When β-K2CO3 in C2/c is calculated with DFT-PBE, the density is 2.31 g/cm³, the energy above competing phases is -346 meV/atom and the cohesive energy is 4.94 eV/atom. When K2CO3 (monoclinic, P21/c) is measured, the density is 2.43 g/cm³ (given as specific gravity).
We ran r²SCAN with independent particles and HSE06's gap, at long wavelengths on RbNaZn2P2 in P-3m1 (gap: HSE06, wavelength: 589, thickness: 500) and found that its long-wave refractive index by independent particles is 2.70 and its long-wave birefringence by independent particles is 0.572.
We ran DFT-PBE on AgPO3 in R3 and found that its density is 1.39 g/cm³, its energy above competing phases is 36 meV/atom and its cohesive energy is 4.57 eV/atom.
When LiTaCo2H6 in P4/mmm is calculated with DFT-r2SCAN, the formation energy is -0.1 eV per atom.
When orthorhombic LaMnO3 is calculated with r²SCAN+U, the magnetic moment is 0.8 μB per atom.
We ran the learned potential PET-OMATPES, at its own relaxed structure and not DFT's on BaPaUO6 in P4/nmm and found that its volume in a learned potential, at its own relaxed structure is 17.83 Å³ per atom, its formation energy in a learned potential, at its own relaxed structures is -3.676 eV per atom and its energy above rivals in a learned potential, at its own relaxed structures is 23 meV per atom.
When NaTmO2 in C2/c is calculated with DFT-r2SCAN (remark: 4f moments left out), the magnetic moment is 0.0 μB per atom.
We ran DFT-r2SCAN on LuSc(BO3)2 in R-3 and found that its formation energy is -3.3 eV per atom.